At the r2SCAN level, the (10-11) surface of Sc2N (R-3m) (ending in Sc over N) shows an E$_{vac}$ − E$_F$ of 3.14 eV.
At the r2SCAN+U level, a (011)-oriented CoGeNa$_2$O$_4$ surface (Pc) (outermost layer a half layer of Na, subsurface O and, on the other side, outermost layer a half layer of Na, subsurface Na and O) shows a surface energy γ̄ (mean of top and bottom surfaces) of 0.81 J m-2 and a tensile surface stress averaged over both faces and all in-plane directions of 0.1 N/m.
According to r2SCAN with HSE06 band edges, N replacing Sn in half-Heusler CoSnTa (F$\bar{4}$3m) (in the growth limit that most favours this defect) has a formation energy (charge +1, Fermi level at VBM) of 5.38 eV.
At the r2SCAN with HSE06 band edges level, S vacancy in Cu2HgGeSe2S2 (C2) (in the growth that favours it most) shows a formation energy (charge 0, Fermi level at VBM) of 0.85 eV and a formation energy (charge -2, Fermi level at VBM) of 2.86 eV.
According to r2SCAN, a (20$\bar{1}$)-oriented monoclinic NiP$_2$ surface (outermost layer P, subsurface Ni) has a surface energy σ of 1.36 J m-2.
According to r2SCAN, Sb replacing Sn complexed with Ga replacing Sn in rutile O$_2$Sn has a ΔE relative to the closest pair (lowest found, q = 0, d = 4.76 Å) of 0.17 eV.
According to r2SCAN with HSE06 band edges, a Ga vacancy in BiGaO$_6$Te (P312) (in the growth limit that most favours this defect) (remark: further charges may be stable) has a formation energy with the Fermi level at midgap of 1.68 eV.
At the r2SCAN with HSE06 band edges level, an O vacancy in orthorhombic BiO$_4$V (8d site (0.15, 0.31, 0.04), growth conditions most favorable to the defect) (remark: further charges may be stable) shows a formation energy (charge +2, Fermi level at VBM) of -4.36 eV, a formation energy (charge +1, Fermi level at VBM) of -1.38 eV and a formation energy (charge 0, Fermi level at VBM) of 2.28 eV.